{"compound": "second transition state of Si-O bond breaking during aqueous etching of SiO2 with H2SO4 (modeled by the Si(OSiH3)(OH)2-OSiH3 cluster)", "system": "3 further explicit waters, etchant at 1 mol/L, its parts already together, associative path; at this point: Si-O breaks", "method": "ωB97M-V/SMD//B3LYP-D4", "WBI(Si–O_leaving)": 0.17, "IAO charge on the central Si atom [e]": 1.91, "net atomic charge of the leaving O from IAO population analysis [e]": -0.86}
{"compound": "the second intermediate in the aqueous cleavage of the Si-O bond of Si(CH2Cl)(OH)2-OSiH3 (a cluster model of a low-k film or a silane's monolayer) by HF with H3O⁺", "system": "3 further explicit waters, etchant at 1 mol/L, its parts already together, associative path; at this point: adduct", "method": "ωB97M-V/SMD//B3LYP-D4", "WBI(Si–O_leaving)": 0.40, "IAO charge on the central Si atom [e]": 1.85, "net atomic charge of the leaving O from IAO population analysis [e]": -0.86, "Wiberg index of the Si–F bond just formed": 0.53}
{"compound": "the intermediate in the aqueous cleavage of the Si-O bond of Si(CH3)3-OH (a cluster model of a low-k organosilicate) by F⁻", "system": "3 further explicit waters, etchant at 1 mol/L, associative path; at this point: adduct", "method": "ωB97M-V/SMD//B3LYP-D4", "WBI(Si–O_leaving)": 0.46, "IAO charge on the central Si atom [e]": 1.56, "net atomic charge of the leaving O from IAO population analysis [e]": -0.86, "Wiberg index of the Si–F bond just formed": 0.34}
{"compound": "the third intermediate in the aqueous cleavage of the Si-O bond of Si(OH)3-OGe(OH)3 (a cluster model of SiGe's oxide) by water (helped by H3PO4)", "system": "3 further explicit waters, etchant at 1 mol/L, associative path; at this point: adduct", "method": "ωB97M-V/SMD//B3LYP-D4", "WBI(Si–O_leaving)": 0.32, "IAO charge on the central Si atom [e]": 1.89, "net atomic charge of the leaving O from IAO population analysis [e]": -0.81}
{"compound": "second intermediate in the aqueous cleavage of the Si-O bond of Si(OSiH3)2(OH)-OSiH3 (a cluster model of SiO2) by water (helped by NH4⁺)", "system": "3 further explicit waters, etchant at 1 mol/L, associative path; at this point: adduct", "method": "ωB97M-V/SMD//B3LYP-D4", "WBI(Si–O_leaving)": 0.33, "IAO charge on the central Si atom [e]": 1.87, "net atomic charge of the leaving O from IAO population analysis [e]": -0.84}
{"compound": "second transition state in the aqueous cleavage of the Si-O bond of Si(CH3)3-OSiH3 (a cluster model of a low-k organosilicate) by OH⁻", "system": "3 further explicit waters, etchant at 1 mol/L, associative path; at this point: Si-O breaks", "method": "ωB97M-V/SMD//B3LYP-D4", "WBI(Si–O_leaving)": 0.21, "IAO charge on the central Si atom [e]": 1.52, "net atomic charge of the leaving O from IAO population analysis [e]": -1.05}
{"compound": "the first intermediate in the aqueous cleavage of the Si-O bond of Si(OSiH3)2(OH)-OSiH3 (a cluster model of SiO2) by HF with H3O⁺", "system": "3 further explicit waters, etchant at 1 mol/L, its parts already together, associative path; at this point: adduct", "method": "ωB97M-V/SMD//B3LYP-D4", "WBI(Si–O_leaving)": 0.69, "IAO charge on the central Si atom [e]": 1.91, "net atomic charge of the leaving O from IAO population analysis [e]": -1.02, "Wiberg index of the Si–F bond just formed": 0.48}
{"compound": "first intermediate in the aqueous cleavage of the Si-O bond of Si(OH)2-O in the ring Si(OH)2O(SiH2O)3 (a cluster model of SiO2) by HF", "system": "3 further explicit waters, etchant at 1 mol/L, associative path; at this point: adduct", "method": "ωB97M-V/SMD//B3LYP-D4", "WBI(Si–O_leaving)": 0.64, "IAO charge on the central Si atom [e]": 1.90, "net atomic charge of the leaving O from IAO population analysis [e]": -1.00, "Wiberg index of the Si–F bond just formed": 0.45}
{"compound": "the second transition state in the aqueous cleavage of the Si-O bond of Si(CH3)2(OH)-OSiH3 (a cluster model of a low-k organosilicate) by OH⁻", "system": "3 further explicit waters, etchant at 1 mol/L, associative path; at this point: Si-O breaks", "method": "ωB97M-V/SMD//B3LYP-D4", "WBI(Si–O_leaving)": 0.22, "IAO charge on the central Si atom [e]": 1.67, "net atomic charge of the leaving O from IAO population analysis [e]": -1.06}
{"compound": "the third transition state in the aqueous cleavage of the Si-O bond of Si(OSiH3)F2-OSiH3 (a cluster model of SiO2) by H2PO4⁻", "system": "3 further explicit waters, etchant at 1 mol/L, associative path; at this point: H transfer", "method": "ωB97M-V/SMD//B3LYP-D4", "WBI(Si–O_leaving)": 0.42, "IAO charge on the central Si atom [e]": 1.90, "net atomic charge of the leaving O from IAO population analysis [e]": -0.87}
{"compound": "fourth transition state in the aqueous cleavage of the Si-O bond of SiF3-OSiH3 (a cluster model of SiO2) by H2F3⁻", "system": "3 further explicit waters, etchant at 1 mol/L, associative path; at this point: Si-O breaks", "method": "ωB97M-V/SMD//B3LYP-D4", "WBI(Si–O_leaving)": 0.04, "IAO charge on the central Si atom [e]": 2.08, "net atomic charge of the leaving O from IAO population analysis [e]": -0.89}
{"compound": "the third intermediate in the aqueous cleavage of the Si-O bond of Si(NH2)2(OH)-OSiH3 (a cluster model of silicon oxynitride) by H3PO4", "system": "3 further explicit waters, etchant at 1 mol/L, associative path; at this point: adduct", "method": "ωB97M-V/SMD//B3LYP-D4", "WBI(Si–O_leaving)": 0.61, "IAO charge on the central Si atom [e]": 1.79, "net atomic charge of the leaving O from IAO population analysis [e]": -1.03}